Simulation summary

harmonic transition-state theory on rev-vdW-DF2 predicts that the reaction CH3CH2CHC* → CH3CHCHC* + H* on Rh(211) (remark: this method missed its lab check on barriers) has a log10 of the forward rate constant in s⁻¹ at 200 °C of 11.9, a log10 of the forward rate constant in s⁻¹ at 300 °C of 12.0, a log10 of the forward rate constant in s⁻¹ at 400 °C of 12.1 and a common logarithm of the rate constant of the back reaction in s⁻¹ per site, at 300 °C and unit coverages of 7.0.
harmonic transition-state theory on optB88-vdW//rev-vdW-DF2 predicts that the reaction CH3C(C)CH3* → CH3C(C)CH2* + H* on Ir(111) (remark: the same calculation in rev-vdW-DF2 missed its lab check on barriers) has a log10 of the forward rate constant in s⁻¹ at 200 °C of 4.7, a log10 of the forward rate constant in s⁻¹ at 300 °C of 6.1, a log10 of the forward rate constant in s⁻¹ at 400 °C of 7.1 and a common logarithm of the rate constant of the back reaction in s⁻¹ per site, at 300 °C and unit coverages of 6.0.
harmonic transition-state theory on rev-vdW-DF2 predicts that the reaction SiCH2CHCH2* → CH2CHCH2* + Si* on Si-terminated MnP-type RhSi(011) (axes b < a < c) (remark: this method missed its lab check on barriers; no saddle was found on the path) has a log10 of the forward rate constant in s⁻¹ at 200 °C of 10.8, a log10 of the forward rate constant in s⁻¹ at 300 °C of 11.4, a log10 of the forward rate constant in s⁻¹ at 400 °C of 11.9 and a common logarithm of the rate constant of the back reaction in s⁻¹ per site, at 300 °C and unit coverages of 11.2.
harmonic transition-state theory on rev-vdW-DF2 predicts that CHCC(ads) → CCC(ads) + H(ads) on the Ni(111) surface (remark: this method missed its lab check on barriers) has a log10 of the forward rate constant in s⁻¹ at 200 °C of 2.4, a log10 of the forward rate constant in s⁻¹ at 300 °C of 4.3, a log10 of the forward rate constant in s⁻¹ at 400 °C of 5.7 and a common logarithm of the rate constant of the back reaction in s⁻¹ per site, at 300 °C and unit coverages of 6.8.